Computed values

Within PBEsol, Hf6ZrTiN2 (P4/mmm) is found to have an electronic DOS in a window of about ±0.2 eV centered on the Fermi energy of 0.831 states/eV per atom, an isotropic shear modulus μ (Hill approximation) of 89.19 GPa, a modulus of elasticity (Hill average) of 225.1 GPa, an elastic tensor component C11 of 259.5 GPa, an elastic tensor component C12 of 107.0 GPa and an elastic tensor component C13 of 107.2 GPa.